VMoSSe3 in P3m1 was studied in DFT-PBE (remark: doubtful: it includes the strain energy of another functional's geometry), where its formation energy equals -0.75 eV/atom.